Simulation summary

Formula; Symmetry; Functional; Result
monoclinic Br₈Na₂PuU; P2/m, #10; r²SCAN+U; "site moments (U) 2.75 μB; site moments (Pu) 4.81 μB"
triclinic AgI₃O₉Pd; P1̄, #2; r2SCAN; electron effective mass 4.80 electron masses
orthorhombic Ca₂Ni₅Si₄; Fmmm, #69; r2SCAN; "nearest neighbours (Ni–Si) 2.27 Å; nearest neighbours (Ca–Si) 3.01 Å"
tetragonal Co₂Ga; I4/mmm, #139; r2SCAN; "elastic constant (C11) 186 GPa; elastic constant (C12) 132 GPa; elastic constant (C13) 153 GPa; elastic constant (C33) 223 GPa; elastic constant (C44) 111 GPa; elastic constant (C66) 124 GPa"
monoclinic AgF₆Ti; C2/m, #12; r²SCAN+rVV10; "electrons per atom (filled shells, Ag 4d) 9.2; band centre from the valence band top (filled shells, Ag 4d) -2.06 eV; electrons per atom (filled shells, Ti 3d) 1.7; band centre from the valence band top (filled shells, Ti 3d) -3.87 eV; electrons per atom (filled shells, F 2p) 5.5; band centre from the valence band top (filled shells, F 2p) -2.86 eV"
hexagonal AsCHfTi; P6₃mc, #186; r2SCAN; "unscreened plasma energy of free electrons 4.23 eV; least unscreened plasma energy over polarisations 3.12 eV; lowest plasmon 20.42 eV; sunlight absorbed by an opaque piece 51 %; daylight through a 10 nm film 28 %; width of hyperbolic range 0.14 eV"
tetragonal FeHf₅Ru₄; P4/mmm, #123; r2SCAN; volume 16.6 Å³ per atom
Ba3As2S7; C2/c; r²SCAN+rVV10; "hole mass (along b) 14 m_e; hole mass (at 10° from a) 14 m_e; hole mass (at 10° from the normal to the ab plane) 17 m_e"
Na2MnCl6; R-3; r²SCAN+U+rVV10; "nearest neighbours (Mn–Cl) 2.30 Å; nearest neighbours (Na–Cl) 2.76 Å"
rhombohedral BiCsI₆K₂; R3, #146; r²SCAN+rVV10; "energy above hull 63 meV/atom; cohesive energy 2.59 eV/atom; density 3.96 g/cm³; formation energy with spin-orbit coupling -1.160 eV/atom"
hexagonal ordered BaCuAs₀.₅P₀.₅; P6̄m2, #187; r2SCAN; "mean Bader charge (Ba) 1.30 e; mean Bader charge (Cu) -0.04 e; mean Bader charge (As) -1.21 e; mean Bader charge (P) -1.31 e"
monoclinic K₂PbTe₄Zr; P2/m, #10; r²SCAN+rVV10; theoretical band gap 0.40 eV